First-principles data

crystal; space group; theory; mean spacing of the layers [Å]
TiMoSe4; C2/m; r2SCAN+D3(BJ); 6.383
InBr3; C2/m; HSE06+D3; 6.551
monoclinic Se₄SnTa; No. 12; r2SCAN+D3(BJ); 6.059
monoclinic ordered Sb₂S₀.₅Te₂.₅; No. 12; HSE06+D3; 10.16
HfTiSSe3; Pm; r2SCAN+D3(BJ); 6.054
InGa3Te2Se2; Cm; HSE06+D3; 8.489
monoclinic ordered HfS₀.₂Se₁.₈; No. 8; r2SCAN+D3(BJ); 6.178
monoclinic MoReSe₆Ta; No. 8; HSE06+D3; 6.597
MoVSeTe3; C2/m; rVV10; 6.839
monoclinic O₄ScTa; No. 10; r2SCAN+D3(BJ); 4.570
monoclinic MoS₁₀Ta₂W₂; No. 8; r2SCAN+D3(BJ); 6.101
monoclinic HfPt₄S₄Se₆; No. 8; r2SCAN+D3(BJ); 5.726
monoclinic AlInS₃; No. 12; HSE06+D3; 10.02
monoclinic MoSe₄Ta; No. 8; r2SCAN+D3(BJ); 6.430
monoclinic ordered In₀.₇₅Ga₀.₂₅Se₀.₅S₀.₅; No. 6; r2SCAN+D3(BJ); 8.231
monoclinic InSb₅Se₄Te₅; No. 8; r2SCAN+D3(BJ); 10.18